Computed values

[r2SCAN+rVV10] vacuum-separated Hf0.5Zr0.5O2 (100) slab containing 6 cation planes and constructed from the non-centrosymmetric orthorhombic structure (space group Pca2_1), polar axis c, Hf and Zr in alternate planes, 1×2 cell, bare, doped with 2 Sm for Hf and 1 O vacancy per 51 Å² cell, dopants in the outermost cation layer at the face with the lower vacuum level before doping (remark: not checked against measurements; the doped film is only metastable): ΔE_sol for host + bixbyite Sm2O3 → Sm-doped host + monoclinic HfO2 = -0.054 eV per Sm, vacuum-level offset relative to its undoped value (high-E_vac face minus low-E_vac face, labelled prior to doping) = 1.35 eV